First-principles data

crystal	space group	case	method	remark	result
amorphous phase of In-Ga-Zn-O with 3:2:1 cation stoichiometry	-	O atom (bonded to 3 In and 1 Ga; 2.83 Å from the defect) at an O vacancy holding one H (charge +1; as H on metal; the missing O was bonded to 2 In and 1 Ga; nearest metals Ga at 1.8 Å, In at 2.2 Å, In at 2.3 Å, In at 3.6 Å and Ga at 3.7 Å)	HSE06 on r²SCAN geometries	such values missed their lab check; a learned potential made the glass	¹⁷O quadrupolar coupling constant C_Q -2.48 MHz
the reaction AlH3(N(CH3)3)* → AlH3* + N(CH3)3* on Ir(111) precovered with 3.1 acac per nm²	-	1.61 nm² cell, acac: acetylacetonate	harmonic transition-state theory on optB88-vdW//rev-vdW-DF2	the same calculation in rev-vdW-DF2 missed its lab check on clean surfaces' barriers; the layer has a lower arrangement that the search missed; the barrier may be far too high, as the path may not begin at the reactant's lowest pose; the layer rearranges into a higher form than its reference, and a lower one may exist; the search may have missed a lower arrangement of the layer; any barrier to entering the layer is left out; only an estimate, as no saddle converged; may be too fast, as any rise to the separated fragments isn't counted	log10 of the reactive sticking coefficient at 300 °C, neglecting site blocking by the layer 0.0
bare monoclinic ZrO2(-111)	-	etch step Br2(g) → Br (on 1 O) + Br (on 1 Zr) (Br2 breaking its Br-Br bond), 1.33 nm² cell	HSE06-D3(BJ)//r²SCAN+rVV10	not checked against measurements; a lower path may exist	activation energy from the adsorbed state 0.26 eV; ΔETS vs. isolated reactants -0.64 eV; ΔE‡_rev 0.19 eV
gallium arsenide (GaAs)	#216	substitutional C on the Ga site at the Ga-core vacancy-type Frank partial, b = 1/3⟨111⟩, line direction ⟨110⟩, stacking fault on (111), lowest-energy core structure found, one defect per 16.0 Å of dislocation line	r2SCAN meta-GGA	this method missed its lab check in Si; includes the potential of a charged line, which depends on the cell	binding energy to the dislocation (positive = attractive) for a mid-gap Fermi level, charge state -1 at the core and +1 in the bulk 1.83 eV; Eb to the dislocation (q = +1, Eb > 0 attractive) 1.40 eV; Eb to the dislocation (q = -1, Eb > 0 attractive) 2.72 eV
Pb-doped In2O3 (Ia-3, 4.8×10²⁰ cm⁻³, 1.56% of In sites substituted)	-	ordered neutral dopants, site CN = 6 (O neighbors), undoped-host lattice (r2SCAN), site sym. 2, w/o SOC	LAK on r²SCAN geometries	the same calculation in HSE06 missed its lab check; another form is close in energy, and other methods may prefer it	calculated ΔEg on doping (host-like band edges) -0.137 eV
N2H4 adsorbed on Ru(0001) precovered with 1.3 dmbd per nm²	-	1.59 nm² cell, dmbd: 2,3-dimethylbutadiene	r²SCAN+rVV10//rev-vdW-DF2	the same calculation in rev-vdW-DF2 missed its lab check on clean surfaces	adsorption energy (negative values indicate binding) -1.62 eV
ordered Ga0.875Al0.125As	#216	Rh-on-Al substitution, alloy with an ordered atomic arrangement	G0W0@r²SCAN + r²SCAN relaxation energies	spin-orbit coupling matters here, and is left out; less sure for a partly filled d or f shell; a charge may not be stable; a lower state may be missing; not converged with the cell's size; not checked against measurements	(+2/+1) thermodynamic transition level above the valence band edge 0.09 eV
a-Al2O3 (7.2 OH/nm²)	-	surface O atom (bonded to H and Al, and to Zr of the adsorbate; 0.5 Å below the adsorbate-free surface's top heavy atom) beside reacted ZrCp(NMe2)3 (turned into C11H24N3Zr (with H from the slab, on O)), adsorbed at a surface density of 0.45 × 10¹⁴ per cm²	PBEsol ΔSCF on r²SCAN+rVV10 geometries	its lab check passed, but had no case like this; one small patch, and a learned potential made the glass; the surface is metastable, as it has a lower form; other products may be lower	O 1s binding energy (referenced to the vacuum level of the adsorbate-free surface, calibrated to one measured line) 537.07 eV; ΔEB(O 1s) relative to the substrate line 1.03 eV
Ta substituting for Si at the coincidence interface of Si-terminated CoSi2(111) with N-terminated WC-type TaN(0001)	-	one solute atom per 0.86 nm², matched at 7:12 surface cells, rotated by 10.9°, TaN strained by -2.2% and -2.2%	RPBE	not checked against measurements; an idealized interface, with no sites tried inside the TaN; a lower structure may exist; the clean interface may be only metastable	energy of the solute at its most stable segregation site minus that on a substitutional site in bulk CoSi2 -1.51 eV
monoclinic HfO2	P21/c	Lu on Hf's site next to interstitial Li, charge +1, spin 1/2, about C1 symmetry, nucleus: O with 2 Hf at 2.14 to 2.16 Å and 1 Lu at 2.31 Å, with the most spin	HSE06 hybrid DFT	-	¹⁷O principal hyperfine coupling constant (smallest in magnitude) 73.4 MHz; ¹⁷O HFC principal value Aii (second largest in magnitude) 73.7 MHz; oxygen-17 hyperfine interaction tensor eigenvalue farthest from zero -280 MHz; core-polarisation term of the isotropic ¹⁷O HFCC 99.7 MHz
amorphous In-Ga mixed oxide with a molar In-to-Ga ratio of 1:1	-	In atom (neighbours O at 2.10, 2.12, 2.13, 2.13 and 2.20 Å; nearest metal Ga at 2.95 Å; 2.36 Å from the defect) at an O vacancy (charge +2; the missing O was bonded to 1 In and 2 Ga; nearest metals Ga at 1.9 Å, Ga at 2.1 Å, In at 2.4 Å, In at 3.4 Å and In at 3.6 Å)	LAK on r²SCAN geometries	such values missed their lab check, which had only other elements; a learned potential made the glass; the sign means little, as η is near 1	¹¹⁵In quadrupolar coupling constant C_Q 202 MHz; quadrupolar asymmetry 0.94
third intermediate in the aqueous cleavage of the Si-Si bond of SiH2-Si on an edge of a ten-atom cage cut from silicon and capped with H, as on a (100) face (a cluster model of silicon) by NH2O⁻	-	3 further explicit waters, etchant at 1 mol/L, associative path; at this point: with the bond broken and a new group on the center	B3LYP-D4/C-PCM	-	Si-Si bond distance (bond to the leaving group) 4.811 Å
Al diffusion along the symmetrical [1-10] tilt boundary (Σ = 3, (112) boundary plane) in face-centred cubic Rh	-	-	r2SCAN meta-GGA	this method missed its lab check	E(substitutional Al) − E(most stable Al state there) 0.00 eV; relative energy of the substitutional Al–vacancy pair on Rh sites, referenced to the most stable Al state there 1.50 eV; Al interstitial(cy) energy relative to the Al ground-state configuration there 1.58 eV
the aqueous cleavage of the Si-N bond of SiF2-NH in the ring SiF2NH(SiH2NH) (a cluster model of silicon nitride) by HF2⁻	-	3 further explicit waters, etchant at 1 mol/L, associative path	ωB97M-V/SMD//B3LYP-D4	this method missed its lab check	G(product complex) − G(separated reactants) at 25 °C -158.3 kJ/mol
InGaZnO4 with an amorphous structure	-	reaction In-O + NH3 → In-NH2 + H-O of one molecule with one In-O bond, a single bond of length 2.12 Å selected for low TS energy, target In bound to 6 O, departing O bound to 1 Zn plus 2 In at 116° and 138° from the bond	r²SCAN on r²SCAN+rVV10 geometries	the same calculation in r2SCAN+rVV10 missed its lab check on reaction energies; a learned potential made the glass; other bonds change too; the search is unsure in glasses with a metal	energy change on reaction, starting from the free gas and the gas-free glass (negative when favoured) 0.72 eV
amorphous Ga-Zn oxide (Ga:Zn = 5:1)	-	Zn atom (bonded to 4 O; 2.64 Å from the defect) at interstitial H (charge +1; as a hydroxyl; nearest metals Ga at 2.3 Å, Ga at 2.4 Å, Ga at 2.6 Å, Zn at 2.6 Å and Ga at 3.1 Å)	r2SCAN meta-GGA	not checked against measurements; a learned potential made the glass; without the cell's charged background, about 0.2 eV higher per unit of positive charge; with the core hole its sign may differ	initial-state Zn 1s binding energy relative to the average for zinc in the defect-free film 0.64 eV; initial-state zinc 1s core-electron binding energy minus that of the same atom without the defect 0.24 eV